Calculated properties

B on Si's site with added H near the interface of pseudomorphic Si0.75Ge0.25 on Si(001), distance from interface 1 into the Si0.75Ge0.25: 7.6 Å by HISS (remark: one site in one model; one charge is only metastable; the passivant doesn't stay bonded at the defect; the same calculation in HSE06 missed its lab check) -> transition level above valence band of Si0.75Ge0.25 (0/-1) 2.12 eV, transition level above valence band of Si0.75Ge0.25 (0/-2) 1.37 eV
O vacancy with added H and F near the interface of SiO2 on Si0.75Ge0.25(001) strained to Si, distance from interface 1 into the Si0.75Ge0.25: 0.3 Å by DFT (r2SCAN) (remark: one site in one model; a metastable level in HSE06; the same calculation in HSE06 missed its lab check) -> transition level above valence band of Si0.75Ge0.25 (+2/+1) 0.29 eV
H-decorated B_Si near the interface of a HfO2/SiO2 stack on Si0.75Ge0.25(001) strained to the Si lattice, 7.3 Å from interface 1 into the Si0.75Ge0.25, whose upper (001) face abuts SiO2 by HISS (remark: one site in one model; one charge is only metastable; the same calculation in HSE06 missed its lab check) -> transition level above valence band of Si0.75Ge0.25 (0/-1) 1.45 eV